Calculated properties

Hg1 Mg2 Se4 Zn1 [No. 8], uniaxial strain ε = +2% along [100]
functional: r²SCAN
mean atomic volume: 26.3 Å³ per atom

Ga3 Sb1 Se6 [No. 11]
functional: r2SCAN+D3(BJ)
mean atomic volume: 25.0 Å³ per atom